orthorhombic La₄Lu₂IrTe₂ in Amm2
functional: DFT (PBEsol)
mean Lu–neighbor distance (2 nearest neighbors): 3.219 angstrom

trigonal ordered Hf₀.₆₂₅Zr₀.₃₇₅C in P3m1, neutral C vacancy (site 8 of 8), 48-atom cell
functional: HSE06 hybrid DFT
electronic density of states near the Fermi level (within about 0.4 eV): 0.196 states/eV per atom

(010) orthorhombic SrCaAuZn surface in Amm2, 6.5 Å film
functional: r2SCAN meta-GGA
average nearest-neighbor distance: 2.907 angstrom
slab thickness d between the centres of the outermost atoms: 4.452 angstrom
minimum interatomic distance: 2.618 angstrom

hexagonal LaNi₄Au in P6̄m2, neutral Ni vacancy (6-fold site), 36-atom cell, from the pure elements
functional: DFT (PBEsol)
energy of formation: 1.10 eV

tetragonal Ni₅Sn₇ in I4mm, Bi substitutional on Sn (site 3 of 3), 1 in 21
functional: r2SCAN+SOC
electronic density of states near the Fermi level (within about 0.4 eV): 0.435 states/eV per atom

(110) monoclinic Ni₃Te₂Se₄ surface in C2/m, 10.8 Å film
functional: r2SCAN+rVV10
remark: doubtful: it includes the strain energy of another functional's geometry
surface energy: 0.95 J/m²

triclinic In₂GaPAs₂ in P1, neutral Ga-on-In antisite defect (site 2 of 3), 36-atom cell
functional: r2SCAN meta-GGA
average outward breathing displacement of the defect's nearest neighbours: -0.145 angstrom
greatest distance moved by any host atom: 0.151 angstrom

HfTi₂VSe₈, I substitutional on Se (next to 1 Hf and 2 Ti) in a sheet, 1 in 16
functional: N12
electronic density of states near the Fermi level (within about 0.4 eV): 0.448 states/eV per atom
spin polarization near the Fermi level: 54.94 %
net spin magnetic moment per cell: 3.27 μB
maximum local spin moment: 1.350 μB

monoclinic Ba₃In₂As₃P in Cm
functional: DFT (PBEsol)
E_f: -0.81 eV per atom

PtZn3 in I4/mmm
functional: MACE-MPA-0 (machine-learned potential)
V/N: 14.4 Å3/atom

(001) tetragonal Na₄InBr₅ surface in I4/m, 12.2 Å film
functional: r2SCAN meta-GGA
conduction band minimum below the vacuum level: 1.54 eV

(110) tetragonal Ba₃LaAg₄ surface in P4/mmm, 13.9 Å film
functional: DFT (PBEsol)
surface energy: 0.55 J/m²